Calculations on AlGeTe3 (P-31m) with rVV10 yield a volume of 31 Å³/atom.

Calculations on Mg2CdZn2Te5 (I-4m2, no. 119) with HSE06 hybrid DFT yield a volume of 32 Å³/atom.

Calculations on Ti2TaMoCo12 (Fmm2) with DFT (PBEsol) yield a volume of 11 Å³/atom.

Calculations on Ta6Nb (R-3) with DFT (PBEsol) yield a volume of 18 Å³/atom.

With DFT (PBEsol), we obtain for Co4Ru3Ni (P-4m2, no. 115) a volume of 11 Å³/atom.

With r2SCAN+D3(BJ), we obtain for Pd10Sn2Te3Se (Amm2) a volume of 19 Å³/atom.

Calculations on Sc2SbS (Pnma) with DFT (PBEsol) yield a volume of 21 Å³/atom.

With DFT (PBEsol), we obtain for ZnTiF6 (R-3, no. 148) a volume of 14 Å³/atom.